amorphous InGaZnO4 of low density (5.24 g/cm³), O atom (bonded to 1 In, 1 Ga and 1 Zn; 3.92 Å from the defect) at interstitial H (charge -1; as H on metal; nearest metals Zn at 1.8 Å, In at 1.9 Å, In at 2.8 Å, Ga at 2.8 Å and In at 3.1 Å) by DFT-r2SCAN (remark: not checked against measurements; a learned potential made the glass; usually not the lowest form at this charge; without the cell's charged background, about 0.2 eV higher per unit of positive charge; with the core hole its sign may differ) → O 1s XPS binding energy shift (initial-state approximation) referenced to the mean of all O sites in the defect-free film -1.06 eV, O 1s binding energy shift without final-state effects, relative to the same atom in the absence of the defect 0.12 eV